DFT results

bond scission of adsorbed POF3 that gives PF3* and O* on platinum (111) by rev-vdW-DF2 (remark: the barrier may be too low, as DFT didn't follow the whole path) => O-P distance in the transition state (breaking bond) 2.55 Å, magnitude of the transition state's imaginary frequency (rigid slab) 6 cm-1, net Bader charge on the adsorbate in the transition state -0.41 e, zero-point correction to the forward barrier -0.05 eV